Ti2SSe3, two-dimensional structure / PBEsol / reciprocal of the direction-averaged inverse hole effective mass: 0.372 m_0
InAl3As3Sb (Ima2), on the lattice of GaAl3As3Sb / PBE+D3(BJ) / effective mass of electrons: 0.15 m_0
In5Al2N7 (C2, no. 5), -0.8% biaxial strain in the (001) plane / PBEsol / reciprocal of the direction-averaged inverse hole effective mass: 0.234 m_0 / strain energy per atom: 1.327 meV per atom / average in-plane normal stress (+ tensile, − compressive): -1.813 GPa
InCu3O2 (R-3m, no. 166), at 5 GPa / PET-OMAD-S (machine-learned potential) (remark: without LO-TO splitting) / maximum zone-center phonon frequency (no LO-TO splitting): 594 cm-1